First-principles data

formula & system & theory & remark & Mo 3d5/2 binding energy (referenced to the Fermi level, calibrated to one measured line) [eV] & E_B(Mo 3d5/2) − E_B(substrate Mo 3d5/2) [eV] \\
\hline
bare Mo(110) & surface Mo atom (bonded to H and 10 Mo, and to Si of the adsorbate; level with the adsorbate-free surface's top heavy atom; one of 2 alike) beside intact adsorbed SiH2(NEt2)2, coverage 0.65 per nm² & PBEsol ΔSCF on r²SCAN+rVV10 geometries & its lab check passed, but had no case like this; at best metastable, as a reacted form is lower & 227.55 & -0.35 \\